Calculated properties

1. zircon-type ZrSiO4, La-on-Zr substitution (La_{Zr}), net spin 2 μB at charge +1 and 1 μB at charge 0: HSE06 + one-dimensional multiphonon theory (remark: from an extrapolated curve; such values missed their lab check badly, and real capture can be far faster) hole capture cross section by direct multiphonon emission at 300 K for the defect in charge state 0 3.8e-16 cm², hole capture cross section by direct multiphonon emission at 150 K for the defect in charge state 0 1.1e-16 cm², hole capture cross section by direct multiphonon emission at 450 K for the defect in charge state 0 8.3e-16 cm², Cp (300 K, direct multiphonon capture, defect charge q = 0 before capture) 2.3e-09 cm³/s, Ea of the hole-capture cross-section σp(T) around 300 K (initial charge state q = 0) 0.05 eV
2. amorphous In-Ga-Zn oxide (In:Ga:Zn = 1:2:1), In atom (bonded to 6 O; 3.63 Å from the defect) at interstitial H (charge -1; as H on metal; nearest metals Zn at 1.6 Å, Ga at 1.8 Å, Ga at 2.6 Å, Ga at 3.2 Å and In at 3.2 Å): HSE06 on r2SCAN geometries (remark: such values missed their lab check, which had only other elements; a learned potential made the glass; usually not the lowest form at this charge; includes a lasting rearrangement of the glass) ¹¹⁵In nuclear quadrupole coupling constant (C_Q) 300 MHz
3. β-phase Si3N4(0001) at coverages of 6.0 NH2 nm⁻² and 6.0 NH nm⁻², reaction Al-N-H* + SiH2I2 → Al-N-SiH2I* + HI (next cycle's ligand exchange; following N-H* + AlMe3 → N-AlMe2* + CH4 and then N-AlMe2* + NH3 → N-AlMe(NH2)* + CH4 and then N-AlMe(NH2)* + NH3 → N-Al(NH2)2* + CH4; the grafted Al is bonded to one N and two NH2 of the surface), 1.50 nm² cell: rev-vdW-DF2//r2SCAN+rVV10 (remark: not checked against measurements) ΔE_ads of the pre-reaction complex (negative when bound) -1.58 eV, E(separated products) − E(separated reactants) -0.22 eV, reaction energy at the best site found, after byproduct desorption and relative to the separated reactants -0.32 eV, energy of the adsorbed products relative to the separated reactants, prior to desorption -1.39 eV, volatile by-product desorption energy 1.17 eV
4. α-Al2O3 (space group R-3c), Zr on Al's site next to interstitial H, in its lowest form at each charge: DD-r2SCAN (remark: the supercell may bias an open shell's anisotropy; not checked against measurements) lowest diagonal component of the elastic dipole tensor in its principal axes, for charge state -1 and a Fermi level at the valence band edge (positive if it swells the crystal) 13.6 eV, intermediate principal value of the elastic dipole tensor (positive = expansive) for charge state -1, Fermi level at the VBM 34.4 eV, most positive principal value of the elastic dipole tensor for charge state -1, Fermi level pinned at the VBM (positive for an expansive defect) 35.5 eV
5. clean strained-Si (001) surface (2×1, +3.0% in-plane strain), neutral In atom on Si's site, 2.51 nm² cell: RPBE//r2SCAN+rVV10 (remark: r2SCAN+rVV10 missed its lab check; a bare dimer is flat rather than buckled in some state; a structure isn't fully relaxed; includes a rearrangement of the surface; its electronic state is in doubt; on this stretched face a flat dimer may be lower; the reference has a trapped carrier, so it depends on that one's depth) third-layer segregation energy under a dimer row, referenced to the ninth layer, negative if favourable -0.98 eV
6. Mo2C (dimolybdenum carbide) (space group Pbcn), vacancy-mediated migration of Cd, on Mo's site, paired with a vacancy of Mo, axes a < c < b: optB86b-vdW on r2SCAN geometries (remark: the same calculation in r2SCAN missed its lab check) diffusion activation energy at constant vacancy concentration 2.47 eV
7. ZnO in the P63mc structure containing 5.9×10²⁰ iodine impurities per cubic centimeter on 1.39% of the oxygen lattice positions, periodic array of neutral dopants, at the undoped r2SCAN lattice, no spin-orbit coupling: DFT-r2SCAN (remark: the same calculation in HSE06 missed its lab check) cc component of the optical mass tensor for undoped host bands rigidly filled to the same electron density 0.385 mₑ, free-carrier optical mass for light polarized perpendicular to c (rigid-band host, equal electron concentration) 0.401 mₑ
8. atomic H adsorbed on Mo(321) precovered with 1.2 C6H6 per nm², 1.67 nm² cell: r2SCAN+rVV10//rev-vdW-DF2 (remark: the same calculation in rev-vdW-DF2 missed its lab check on clean surfaces) formation energy relative to H2(g) -0.94 eV
9. amorphous In-Ga mixed oxide with a molar In-to-Ga ratio of 2:1, In atom (with a share of the trapped electrons; neighbours O at 2.17, 2.21, 2.26, 2.32 and 2.36 Å; nearest metal In at 2.87 Å; 2.81 Å from the defect) at interstitial H (charge -1; as a hydroxyl; nearest metals Ga at 2.4 Å, In at 2.5 Å, In at 2.7 Å, In at 2.7 Å and In at 2.8 Å): r2SCAN ΔSCF (remark: not checked against measurements; a learned potential made the glass; metals trap two of the electrons, and in HSE06 such forms are almost never as stable as charge +1; without the cell's charged background, about 0.2 eV higher per unit of positive charge) core-electron binding energy shift ΔCEBE of In 3d from the In mean in the defect-free film -0.32 eV
10. amorphous HfO2 surface with F at an areal density of 6.7 atoms/nm², Cl atom (bonded to Ta; one of 3 alike) of intact adsorbed TaCl5, coverage 0.84 per nm²: r2SCAN ΔSCF on r2SCAN+rVV10 geometries (remark: not checked against measurements; one small patch, and a learned potential made the glass; the surface is metastable, as it has a lower form) Cl 2p3/2 binding energy shift with respect to the mean Cl bonded to Ta in the free TaCl5 molecule (5 atoms) -0.40 eV, initial-state Cl 2p3/2 core-level shift vs. Cl bonded to Ta in gas-phase TaCl5, averaged over 5 such atoms 0.68 eV, final-state (screening) contribution to the Cl 2p3/2 binding-energy shift relative to Cl bonded to Ta in gaseous TaCl5, averaged over 5 such atoms -1.08 eV
11. amorphous In-Ga-Zn oxide (In:Ga:Zn = 2:1:3), O atom (bonded to 3 In; 3.41 Å from the defect) at an O vacancy holding one H (charge -1; as H on metal; the missing O was bonded to 2 In and 2 Zn; nearest metals Zn at 1.8 Å, Zn at 1.9 Å, In at 2.4 Å, In at 3.1 Å and Zn at 3.5 Å): HSE06 on r2SCAN geometries (remark: such values missed their lab check; a learned potential made the glass; the structure isn't a minimum in HSE06; it may ionize in a larger cell; metals trap two of the electrons, and in HSE06 such forms are almost never as stable as charge +1) ¹⁷O quadrupolar coupling constant C_Q 4.89 MHz
12. gaseous ZrCl4(OH2), name: aquatetrachlorozirconium: CCSD(T)//ωB97X-D3(BJ) (remark: not checked against measurements) VIE 11.32 eV, IE_ad 10.26 eV, vertical electron affinity (VEA) 0.82 eV, adiabatic electron affinity 1.40 eV, E(neutral) − E(anion) at the anion's equilibrium geometry 2.00 eV